DFT results

Calculations on a surface Co atom (bonded to H and 9 Co, and to B of the adsorbate; 0.1 Å above the adsorbate-free surface's top heavy atom; one of 2 alike) beside the adsorbed product of the step BH3 → BH2* + H* on bare (0001)-oriented cobalt surface (areal coverage of 1.19 per square nanometer) with PBEsol ΔSCF on r2SCAN+rVV10 geometries (remark: its lab check passed, but had no case like this; the product may have lower forms; about the mean of a spin-split line) yield a cobalt 2p3/2 core-electron binding energy shift (ΔCEBE) from the same level in the substrate of -0.12 eV.